Computed values

Compound; Symmetry; System; Functional; Result
TaWCo4; P-6m2; Fe substituting for Co (site 3 of 3), 4.17% Fe; DFT (PBEsol); "lattice constant a 4.660 Å; lattice constant c 7.593 Å; mean distance from the doped site to its 6 nearest neighbours 2.323 Å; change in volume per atom 0.136 %"
Mg5Cd; C2/m; -; DFT (PBE); "lattice constant a 5.484 Å; lattice constant b 9.509 Å; lattice constant c 10.26 Å; density 2.904 g/cm³; mean distance to the nearest neighbour 3.113 Å; β of the conventional cell 90.55 °"
TaNbP2; Imm2, no. 44; Ti dopant on a Ta site, x_Ti = 20%; DFT (PBEsol); "lattice constant a 3.305 Å; lattice constant b 3.319 Å; lattice constant c 11.27 Å; mean distance from the doped site to its 6 nearest neighbours 2.495 Å; change in volume per atom -0.330 %"
yttrium disilicide; P6/mmm, no. 191; Ge dopant on a Si site, x_Ge = 12.5%; DFT (PBEsol); "lattice constant a 4.111 Å; lattice constant c 3.872 Å; mean distance from the doped site to its 3 nearest neighbours 2.433 Å; change in volume per atom 1.417 %"
W2Mo2S3Se5; P3m1, no. 156; In dopant on a W site (next to 6 Se), site fraction 1/6; PBE+D3(BJ); "lattice constant a 3.262 Å; lattice constant c 25.00 Å; mean distance from the doped site to its 6 nearest neighbours 2.714 Å; change in volume per atom 2.148 %"
AgPdAl2; Fm-3m, no. 225; Si dopant on an Al site, x_Si = 25%; DFT (PBE); "lattice constant a 6.279 Å; mean distance from the doped site to its 8 nearest neighbours 2.736 Å; change in volume per atom 0.471 %"
Hf4NbN5; R-3m; Ta substituting for Hf (site 1 of 2), 25% Ta; r2SCAN meta-GGA; "lattice constant a 3.166 Å; lattice constant c 38.62 Å; mean distance from the doped site to its 6 nearest neighbours 2.234 Å; change in volume per atom -1.544 %"
PdTa2S3Se3; -; Bi dopant on a Se site (site 1 of 3) in a sheet, site fraction 1/9; DFT (PBE); "lattice constant a 3.327 Å; lattice constant b 18.75 Å; height between the outermost atoms 3.679 Å; mean distance from the doped site to its 3 nearest neighbours 2.925 Å; change in area per atom -0.430 %"